Computed values

Formula  Case  Functional  Remark  O-C bond distance [Å]  O-Al bond distance [Å]  Bond length between adsorbate O and surface Si [Å]  Height z (z = 0 at the top heavy atom of the adsorbate-free surface) [Å]
dried a-SiO₂ slab with a free OH coverage of 1.4 nm⁻² and strained Si exposed at the surface  O atom (bonded to C and Al, and to Si of the surface) of intact adsorbed AlMe2(OiPr), at a coverage of 0.69/nm²  r²SCAN+rVV10  one small patch, and a learned potential made the glass; the surface is metastable, as it has a lower form; at best metastable, as a reacted form is lower  1.50  1.88  1.76  0.4